When BeHoSi in P63/mmc is calculated with phonons alone in r2SCAN, at 300 K, the mean free path of conduction electrons at 300 K with the r2SCAN meta-GGA is 9.2 nm.

When La17O48Sc15 in P-1 is calculated with HSE06, the calculated bandgap energy is 5.73 eV.

We ran r2SCAN, of the electrons alone, at long wavelengths on 2H-CdI2 in P-3m1 and found that its refractive index n is 2.120 and its Δn is 0.254. In experiments on CdI2 (phase not stated), the refractive index is 2.7 (at 600 nm) and the size of the birefringence is 0.2 (single crystal, at 650 nm, approximate, uniaxial negative).

When Pd2O3F2 in C2/m (temperature: 300) is calculated with Boltzmann equation in r2SCAN, the directionally averaged lattice thermal conductivity κL at 300 K from the r2SCAN phonon BTE is 28.81 W/m·K and the off-diagonal share of the lattice thermal conductivity at 300 K from r2SCAN Boltzmann transport is 0.0 %.

When AlGe3Si6 in Imm2 is calculated with PBEsol, quasi-harmonic to first order, the αL (directional mean, 300 K, PBEsol) is 2.5 ppm/K, the mean linear CTE (300–1000 K, PBEsol) is 3.4 ppm/K and the GGA-PBEsol mean Grüneisen coefficient at 300 K is 0.35.

We ran r2SCAN+rVV10 on Tl2MgSiSe4 in C2 and found that its calculated minimum direct energy gap is 2.23 eV.

We ran r2SCAN on Br4NbSeTl in C2 and found that its polar well depth is 60.5 meV atom⁻¹ and its ferroelectric switching barrier is 60.5 meV atom⁻¹.

We ran r2SCAN+rVV10 on Mg3BN3 in P4/mmm and found that its crystallographic density Dx is 2.82 g/cm^3, its energy relative to competing phases is 61 meV atom⁻¹ and its cohesive energy (E_coh) is 4.76 eV/atom. As measured, Mg3BN3 (tetragonal, high-pressure phase) has a density of 2.75 g/cm³.

We ran r2SCAN+D4 on ClF4NO in Cm and found that its atomic volume is 14.8 Å³/atom.

When C3PdSr2 in P-3m1 is calculated with r2SCAN, the crystallographic density Dx is 4.15 g/cm^3, the energy relative to competing phases is 14 meV atom⁻¹, the cohesive energy (E_coh) is 5.35 eV/atom and the electronic DOS g(EF) is 0.25 per eV per atom.

When O10S3Sr in P1 is calculated with r2SCAN+rVV10, the calculated bandgap energy is 6.16 eV.

When In2PdPt2Sn in Cmmm is calculated with r2SCAN+rVV10, the formation energy is -0.48 eV/atom.